DFT-r2SCAN gives the chalcopyrite MgSiP2 (110) surface (P-terminated, with MgSi beneath, from the bulk band edges) an electron affinity of 4.02 eV.

DFT-HSE06 gives the (110) surface of tetragonal SrZrO3 (I4/mcm) (ending in Sr2O2 over O, from the bulk band edges) an electron affinity of 0.08 eV.

r2SCAN+U predicts that the (011) surface of ZnFe2(AsO4)2(OH)2 (P21/c) (ending in 0.5 H (out of OH) over half a plane of O, half a plane of Zn, half a plane of O, OH0.5 (out of OH), FeO, H, O, O, As, O, O, O, Fe and O, from the bulk band edges) has an electron affinity of 4.22 eV.

DFT-HSE06 predicts that the tetragonal ZrGeO4 (101) surface (I41/amd, tetragonal) (Zr-terminated, with 2 O beneath, from the bulk band edges) has an electron affinity of 1.16 eV.

DFT-HSE06 gives the hexagonal CuSCN (11-20) surface (P63mc, hexagonal) (CuSCN-terminated, with CuSCN beneath, from the bulk band edges) an electron affinity of 2.34 eV.

DFT-r2SCAN predicts that the (001) surface of CuCd2(PO4)2 (P-1) (ending in O over O and Cd, from the bulk band edges) has an electron affinity of 4.72 eV.

DFT-r2SCAN gives the clinopyroxene ZnSiO3 (110) surface (C2/c, monoclinic) (O-terminated, with Zn beneath, from the bulk band edges) an electron affinity of 4.09 eV.

DFT-r2SCAN gives the monoclinic Ba2Sn3O8 (110) surface (C2/m, monoclinic) (O-terminated, with O and Ba beneath, from the bulk band edges) an electron affinity of 2.55 eV.